hybrid DFT (HSE06) gives a Ti_Hf center in ferroelectric orthorhombic HfO2 (charge -2, spin 1, about C1 symmetry, nucleus: Ti with 7 O at 2.15 to 2.40 Å, part of the defect and with the most spin) (remark: the electron may be partly the host's own) a spin-up minus spin-down electron count in the atom's Voronoi cell of 1.659 electrons, an integrated s spin density inside the atomic PAW sphere of 0.008 electrons, an integrated p spin density inside the atomic PAW sphere of 0.010 electrons and a d-projected spin magnetization within the atom's PAW sphere of 1.559 electrons.